First-principles data

MoN$_8$WZn$_6$ (#6); PBEsol+U (remark: doubtful: it includes the strain energy of another functional's geometry); energy of mixing from Zn3MoN4 and Zn3WN4 in the Pmn21 structure 0.112 meV/atom